Computed values

Crystal, Space group, System, Method, Remark, Highest zone-center phonon [cm-1]
CsTlIn2I4, P2/m, +0.5% uniaxial strain along [010], DFT (r2SCAN), without LO-TO splitting, 77
YGaCO, R-3m, -, MACE-MPA-0 (machine-learned potential), without LO-TO splitting, 560
BaSrGe, F-43m, -, PET-OMAD-S (machine-learned potential), without LO-TO splitting, 113
SbRh3, Pm-3m, under biaxial strain of -2.4% in the (001) plane, PBEsol+SOC, without LO-TO splitting, 254